In3PAs2 (P3m1), (11-20) surface, 6.4 Å film by GGA-PBE → E_vac − E_CBM 4.42 eV
BiSbSeTe₂ (C2/m), freestanding sheet, 1 ML by HSE06@PBE → theoretical energy gap 1.16 eV
AuGa(0 1 0) surface (Pnma), 7.5 Å thin film by GGA-PBE (remark: doubtful) → density of states within about 0.2 eV of the Fermi energy 0.405 states/eV per atom
Cs₄Bi₂AsCl₃ (Cm) by GGA-PBEsol (remark: doubtful: the cell and its end members may not have kept one structure) → Cs₄As₃Cl₃–Cs₄Bi₃Cl₃ mixing energy (Cm endmembers as reference) 5.532 meV per atom
PbWO₄ (C2/c), neutral oxygen self-interstitial, 24-atom supercell, referenced to the pure elements by GGA-PBE (remark: doubtful: it includes the strain energy of another functional's geometry) → E_f 2.32 eV
Hf₄C₃N (Pm3̄m), neutral nitrogen vacancy, calculated in a cell of 32 atoms by GGA-PBE → density of states within about 0.4 eV of the Fermi energy 0.213 states/eV per atom
cubic PdSe₂(1 1 1) surface, 3.6 Å thin film by GGA-PBEsol → E_vac − E_VBM 5.34 eV
Ni₄CuAl₅ (P4/m), neutral nickel vacancy, calculated in a cell of 30 atoms by r²SCAN → mean outward displacement of first-shell atoms from the defect site -0.053 angstrom, displacement d_max of the most displaced host atom 0.070 angstrom
Cd5HgS6 (Pm), neutral Cd vacancy (site 3 of 5), 24-atom cell, from the pure elements by MACE-MPA-0 (machine-learned potential) → E_f 3.08 eV
RbMnSb (P4/nmm), Mg substituting for Mn, under -1.5% of biaxial strain in the (001) plane (on the ordered crystal's own axes), 1 in 8 by GGA-PBEsol → substitutional energy -0.92 eV
LaNiSi2 (Cmcm) by WC (remark: doubtful: it includes the strain energy of another functional's geometry) → formation energy per atom -0.85 eV per atom
CaCdBi4O12 (Pm), neutral O vacancy (site 6 of 8), 36-atom cell, from the pure elements by GGA-PBEsol → E_f 1.05 eV